Simulation summary

r2SCAN+rVV10 gives AlGa₅N₅As in P3m1 (at 3 GPa) a lattice parameter along the a axis of 3.262 Å, a cell parameter along the c axis of 16.38 Å, a calculated density of 5.726 g/cm3, a mean nearest-neighbour distance of 1.964 Å, a shortest center-to-vertex distance in the Al coordination polyhedron of 1.861 Å and a d_max from Al to its first coordination shell of 1.861 Å. r2SCAN meta-GGA gives Ni₃Ge₄ in C2/m a lattice parameter along the a axis of 11.21 Å, a unit cell dimension b of 3.729 Å, a cell parameter along the c axis of 4.823 Å, a calculated density of 7.892 g/cm3, a mean nearest-neighbour distance of 2.387 Å and a conventional unit-cell parameter β of 103.1 °.